- Mg<sub>4</sub>Cd<sub>3</sub>O<sub>7</sub> (magnesium cadmium oxide) in C2/m: r2SCAN meta-GGA volume 11.1 Å³ per atom
- Y<sub>2</sub>Re<sub>2</sub>AlSb (yttrium rhenium aluminum antimonide) in Amm2, (010) face, 8.4 Å film: PET-OMat-S (machine-learned potential) surface energy 1.61 J/m²
- MgMnGe (magnesium manganese germanide) in P4/nmm, (100) face, 9.7 Å film: r2SCAN meta-GGA density of states within about 0.2 eV of the Fermi level 0.438 states/eV per atom, spin polarisation near the Fermi level -9.37 %, largest spin moment on one atom 3.657 μB
- CdHgSTe in R3m: Stillinger-Weber (force field) volume 29.1 Å³ per atom
- InGa<sub>2</sub>N<sub>2</sub>Sb in Cm: r2SCAN meta-GGA density of states within about 0.4 eV of the Fermi level 0.180 states/eV per atom
- Li<sub>2</sub>IrOsO<sub>6</sub> (lithium iridium osmium oxide) in R-3: DFT (PBE) lattice constant a 5.126 Å, lattice constant c 13.26 Å
- In<sub>2</sub>Ga<sub>2</sub>AlAs<sub>5</sub> (indium gallium aluminum arsenide) in Imm2: DFT (PBE) calculated band gap 0.25 eV
- CdSnSb<sub>2</sub> (cadmium tin antimonide) in R3m: DFT (PBEsol) (remark: without LO-TO splitting) highest zone-center phonon frequency 181 cm⁻¹